Computed values

At the hybrid DFT (HSE06) level, Mg_Sc in ordered Sc0.125Al0.875N (Cm) (chemically ordered alloy, elemental reservoirs (Δμi = 0 for all species)) (remark: a hybrid suits this metal reservoir poorly; not checked against measurements) shows a formation energy with Fermi level in mid gap of 2.02 eV, a most stable charge with Fermi level in mid gap of -1 e, a formation energy with Fermi level at valence band top (charge 0) of 3.86 eV and a formation energy with Fermi level at valence band top (charge -1) of 4.71 eV.
At the HSE06 + transition-state theory with a kT/h prefactor level, V_O near the a-Al2O3/a-InGaZnO4 interface (2.4 Å into the amorphous InGaZnO4 from interface 1, total charge 0, reaction: the O vacancy + H2 → 2 H on its cations) (remark: one path at one site in one model; not checked against measurements) shows a log10 of the zero-point-corrected reverse rate per second (at 125 °C) of -6.3 and a log10 of the zero-point-corrected reverse rate per second (at 400 °C) of 1.8.
At the scalar-relativistic r2SCAN level, the Li–Br pair (neutral atoms, isolated) (interaction energy as a fraction of the bare internuclear repulsion, lowest state identified) (remark: not checked against measurements) shows a screening function (1.4 Å apart) of 0.00242, a screening function (1.5 Å apart) of 0.000114, a screening function (1.6 Å apart) of -0.00170 and a screening function (1.8 Å apart) of -0.00418.
At the ωB97M-V//ωB97X-D3(BJ) level, gaseous Ta(OH) (name: hydroxotantalum) shows a Ta 6s share of the orbital emptied by vertical ionization of 89 %, a share of the orbital emptied by vertical ionization that lies outside the free atoms' occupied shells of 6 % and a root-mean-square radius of the orbital emptied by vertical ionization of 1.9 Å.
At the rev-vdW-DF2//r2SCAN+rVV10 level, the ligand transfer F* + Hacac → acac* + HF, which hands acac to a top Mg atom (originally bonded to 5 F) on MgF2(110) (1.58 nm² surface cell) (remark: not checked against measurements) shows an adsorption energy before reaction (negative if bound) of -1.62 eV, a reaction energy (from the separated reactants to the adsorbed products, before desorption) of 0.32 eV and a reaction energy (from the separated reactants to the separated products, in the surface's lowest form found) of -0.22 eV.
According to RPBE on r2SCAN+rVV10 geometries, single Sb adatom on a free-standing pristine 1T-ZrS2 monolayer (remark: the same calculation in r2SCAN+rVV10 missed its lab check; may not be converged) has a binding energy (at its deepest site, against the free atom, positive if bound) of 0.23 eV and an energy relative to the free atom (at the transition state for passing through) of 2.31 eV.
According to LAK on r2SCAN geometries, an In atom (neighbours O at 2.02, 2.05, 2.17, 2.28 and 2.49 Å; nearest metal Ga at 3.18 Å; 1.97 Å from the defect) at an O vacancy (charge +1; the missing O was bonded to 3 In; nearest metals In at 2.0 Å, In at 2.1 Å, In at 2.5 Å, Ga at 3.4 Å and In at 3.4 Å) in In-Ga-O in the amorphous phase (In:Ga at. ratio 1:1) (remark: a learned potential made the glass; this form is never the stable one in HSE06) has a net s spin on the atom (in its PAW sphere) of 0.016 electrons, a net p spin on the atom (in its PAW sphere) of 0.024 electrons and a net d spin on the atom (in its PAW sphere) of 0.014 electrons.
According to DD-PBE0 on r2SCAN+rVV10 geometries, a periodic (111) heterostructure of alternating SrTiO3 and BaTiO3 perovskite layers (fully relaxed R3m cell, repeat of 1 + 3 cation layers) (remark: not checked against measurements) has a calculated band gap of 3.71 eV.
According to r2SCAN+rVV10, one NH3 molecule in amorphous SiO2 with one OH group per six Si atoms (Si36O75H6 model) (deepest energy well in a single cell, centered 2.52 Å from the closest atom of the undisturbed matrix, with a closest contact of 1.65 Å between N and H) (remark: not checked against measurements; the glass is a bond-switching model) has a solution energy (from the free gas, negative if bound) of -0.79 eV and a zero-point correction to the solution energy of 0.11 eV.
According to scalar-relativistic PBE0, the S–Xe pair (neutral atoms, isolated) (lowest-lying state found, measured from the free-atom dissociation limit) (remark: not checked against measurements) has an interaction energy (3.25 Å apart) of 0.024 eV.
At the HSE06 on r2SCAN geometries level, an O atom (bonded to 2 In, 1 Ga and 1 Zn; 2.93 Å from the defect) at an O vacancy (charge +2; the missing O was bonded to 2 In, 1 Ga and 1 Zn; nearest metals In at 2.1 Å, Zn at 2.4 Å, Ga at 2.4 Å, In at 2.7 Å and In at 3.5 Å) in In-Ga-Zn oxide (amorphous, 2:1:1 metal atomic ratio) (remark: such values missed their lab check; a learned potential made the glass; the structure isn't a minimum in HSE06) shows a quadrupole coupling C_Q of ¹⁷O of -1.27 MHz.
According to DFT (LDA), a 4-layer stack of InSe in AbbA BccB CaaC AbbA stacking (sites lettered from the bottom, anions in capitals, doped by two symmetric gates, carriers at 300 K, atoms held fixed, steps are vacuum above minus below, each extrapolated to the plane midway between the outermost atoms) (remark: the same calculation in r2SCAN+rVV10 missed its lab check) has an electrostatic potential step with 3×10¹³ electrons per cm² of -46.8 mV.
According to DD-PBE0 on HSE06 geometries, interstitial Fe in α-Al2O3 (R-3c) (charge 0, spin 1, about S6 symmetry, nucleus: O with 4 Al at 1.86 to 1.98 Å, 4.65 Å from the atom with the most spin, mean of 6 alike) has an isotropic ¹⁷O hyperfine coupling a of -0.79 MHz, an axial ¹⁷O hyperfine coupling b (A∥ = a + 2b) of -0.16 MHz, a quadrupole coupling eQVzz/h of ¹⁷O of 2.36 MHz and a net spin on the atom (in its Voronoi cell) of 0.001 electrons.
At the r2SCAN+rVV10 level, Si(111), with one H on each top Si atom, after adsorbing 1.7 HCl per nm² (1.15 nm² cell) (remark: a rebuilt layer, which a real surface needn't reach) shows a mean Bader charge before the modification (lifted surface Si bonded to 1 H of the added atoms) of -0.01 e, a mean Bader charge after the modification (lifted surface Si bonded to 1 H of the added atoms) of 1.44 e, a mean length of the intact back bonds to Si before the modification (lifted surface Si bonded to 1 H of the added atoms) of 2.346 Å and a mean length of the intact back bonds to Si after the modification (lifted surface Si bonded to 1 H of the added atoms) of 2.365 Å.
At the r2SCAN+rVV10 level, Sn-substituted wurtzite Zn0.67Mg0.33O (cation-site fraction 2.08%) with compensating cation vacancies (cation-site fraction 2.08%) (zero pressure, one Zn30Mg16SnO48 SQS, single-domain state) (remark: this method missed its lab check; linear only in small strains; functionals disagree widely) shows a piezoelectric constant d33,f of a clamped film (along c) of 21.85 pm/V.
At the ωB97M-V//PBE0-D3(BJ) level, the gas-phase reaction CrBr4 → CrBr3 + Br (remark: unsure, as CCSD(T) disagrees) shows a bond dissociation enthalpy at 298 K of 153.4 kJ/mol, a Gibbs energy of reaction at 298 K and 1 bar of 109 kJ/mol, a Gibbs energy of reaction at 500 K and 1 bar of 78 kJ/mol and a Gibbs energy of reaction at 700 K and 1 bar of 48 kJ/mol.
At the ωB97M-V//ωB97X-D3(BJ) level, gaseous Rh(O2CH)3 (name: tris(formato)rhodium) shows a ground-state spin multiplicity of 1.
According to optB88-vdW//rev-vdW-DF2, the surface reaction Ta(CH3O)2(NH)(ads) + H(ads) → Ta(CH3O)(NH)(ads) + CH3OH(ads) on N-terminated ε-TaN(10-11) (remark: the same calculation in rev-vdW-DF2 missed its lab check; the saddle is only one stage's, and another may be higher; DFT didn't follow the whole path) has an activation barrier from the separately adsorbed reactants of 3.02 eV.
According to transition-state theory on optB88-vdW//r2SCAN+rVV10, the reaction RuCpEt(CO)2 → Ru(C5H5)Et(CO)* + CO* (RuCpEt(CO)2 = dicarbonyl(cyclopentadienyl)(ethyl)ruthenium) at a full inhibitor layer of acetic acid (bound by AcOH → C2H3O2* + ½ H2; 7.6 per nm²) on clean (0001) facet of Ru (1.57 nm² supercell, gas pressure 10 Pa) (remark: not checked against measurements; a surface atom is drawn up, over an unknown barrier; from a constrained structure, not a true saddle; the final products' energy is unknown; the top may be a constrained point on the way into the layer; with estimated vibrations) has a log10 of the net rate per site in s⁻¹, ignoring competing reactions (150 °C) of -53.5, a log10 of the net rate per site in s⁻¹, ignoring competing reactions (250 °C) of -43.9 and a log10 of the net rate per site in s⁻¹, ignoring competing reactions (350 °C) of -37.3.
According to r2SCAN-D4//ωB97X-D3(BJ), gaseous HfCp2F⁻ (singlet, anion of: bis(cyclopentadienyl)fluorohafnium) has an electronic energy of the triplet relative to the singlet of 0.23 eV.
According to ωB97X-D3(BJ), gaseous Co(O2CH)⁺ (quartet, cation of: (formato)cobalt) has a Hirshfeld charge on the Co atom of 1.00 e, a Hirshfeld charge on the formato ligand of 0.00 e, a Hirshfeld spin population on the Co atom of 2.71 and a Hirshfeld spin population on the formato ligand of 0.29.
At the r2SCAN+rVV10//rev-vdW-DF2 level, CH3C(CH2)CH3(ads) → CH3C(CH2)CH2(ads) + H(ads) on the Mo(110) surface (remark: not checked against measurements) shows a reaction energy (each species adsorbed separately) of -1.02 eV.
At the scalar-relativistic r2SCAN level, an isolated pair of neutral B and As atoms (lowest electronic state found, positive if the As end is positive) shows a dipole moment (0.35 Å apart) of 3.97 D, a dipole moment (0.4 Å apart) of 2.67 D, a dipole moment (0.45 Å apart) of 1.18 D, a dipole moment (0.5 Å apart) of 0.72 D, a dipole moment (0.6 Å apart) of 0.70 D and a dipole moment (0.7 Å apart) of 0.90 D.
According to HSE06 on r2SCAN geometries, an O atom (bonded to 3 In; 3.81 Å from the defect) (the lower in coupling of 2 such) at interstitial H (charge -1; as a hydroxyl; nearest metals In at 2.6 Å, In at 2.7 Å, In at 2.8 Å, In at 2.8 Å and In at 3.1 Å) in amorphous form of In2O3 (remark: such values missed their lab check; a learned potential made the glass; it may ionize in a larger cell; metals trap two of the electrons, and in HSE06 such forms are almost never as stable as charge +1; includes a lasting rearrangement of the glass) has a quadrupole coupling C_Q of ¹⁷O of 3.57 MHz.